Computed values

| Crystal | Space group | Method | Average QTAIM atomic volume of Sr [Å3] | Average QTAIM atomic volume of Hf [Å3] | Average QTAIM atomic volume of Te [Å3] |
|---|---|---|---|---|---|
| Sr2HfTe4 | Pbam | r²SCAN+rVV10 | 20.8 | 15.6 | 46.0 |